| Crystal | System | Theory | Remark | +4/+2 CTL referenced to the VBM of amorphous In2O3 [eV] |
|---|---|---|---|---|
| single oxygen vacancy flanked by 2 N that substitute for 2 O, near the interface of amorphous HfO2 on amorphous In2O3 | 1.3 Å into the amorphous In2O3 from interface 1 | r²SCAN | one site in one model; the glass itself may hold the carrier; a nearby site is lower; a lower state of another sort isn't counted; the same calculation in HSE06 missed its lab check | 0.22 |